Computed values

Within DFT (r2SCAN), tetragonal CoK5SeO2 (P4/mmm) is found to have an elastic stiffness constant C44 of 9.99 GPa, a max. atomic spin moment ms of 1.849 Bohr magnetons, a VRH Poisson's ratio of 0.288, a polycrystalline P-wave velocity of 4.242 km s⁻¹, a transverse acoustic velocity vT in polycrystalline form of 2.315 km s⁻¹ and a Debye temperature ΘD from the average sound velocity of 255.5 K.
Within PET-OMAD-S (machine-learned potential), rhombohedral Al4In3AsSb6 (R3m) is found to have an elastic stiffness constant C44 of 22.01 GPa, a VRH Poisson's ratio of 0.278, a Vickers hardness (empirical model) of 3.818 GPa, a polycrystalline P-wave velocity of 4.101 km s⁻¹, a transverse acoustic velocity vT in polycrystalline form of 2.273 km s⁻¹ and a Debye temperature ΘD from the average sound velocity of 241.3 K.
hexagonal Cu3Co2Ta3 (P-62m) was studied in EAM (force field), where its elastic stiffness constant C44 equals 97.78 GPa, its VRH Poisson's ratio equals 0.348, its polycrystalline P-wave velocity equals 4.355 km s⁻¹, its transverse acoustic velocity vT in polycrystalline form equals 2.101 km s⁻¹ and its Debye temperature ΘD from the average sound velocity equals 290.5 K.
Within MACE-MPA-0 (machine-learned potential), tetragonal Ga3Ni12Co (P4/mmm) is found to have an elastic stiffness constant C44 of 116.4 GPa, a VRH Poisson's ratio of 0.302, a polycrystalline P-wave velocity of 5.747 km s⁻¹, a transverse acoustic velocity vT in polycrystalline form of 3.062 km s⁻¹ and a Debye temperature ΘD from the average sound velocity of 453.2 K.
Within MACE-MPA-0 (machine-learned potential), rhombohedral InCu2AgAu (R3m) is found to have an elastic stiffness constant C44 of 21.08 GPa, a VRH Poisson's ratio of 0.420, a polycrystalline P-wave velocity of 3.084 km s⁻¹, a transverse acoustic velocity vT in polycrystalline form of 1.146 km s⁻¹ and a Debye temperature ΘD from the average sound velocity of 150.2 K.
Within PET-OMAD-S+D3(BJ) (machine-learned potential), hexagonal Ca3Sr3As4N2 (P-62m) is found to have an elastic stiffness constant C44 of 11.03 GPa, a VRH Poisson's ratio of 0.335, a polycrystalline P-wave velocity of 4.319 km s⁻¹, a transverse acoustic velocity vT in polycrystalline form of 2.150 km s⁻¹ and a Debye temperature ΘD from the average sound velocity of 254.3 K.
Within PET-OMat-S (machine-learned potential), MgLaFe2Sb2 (P-3m1) is found to have an elastic stiffness constant C44 of 42.52 GPa, a VRH Poisson's ratio of 0.286, a polycrystalline P-wave velocity of 4.312 km s⁻¹, a transverse acoustic velocity vT in polycrystalline form of 2.359 km s⁻¹ and a Debye temperature ΘD from the average sound velocity of 285.9 K.
Within SevenNet-0 (machine-learned potential), trigonal Mo6Ta2Ti (P-31m) is found to have an elastic stiffness constant C44 of 34.53 GPa, a VRH Poisson's ratio of 0.417, a polycrystalline P-wave velocity of 5.024 km s⁻¹, a transverse acoustic velocity vT in polycrystalline form of 1.893 km s⁻¹ and a Debye temperature ΘD from the average sound velocity of 251.3 K.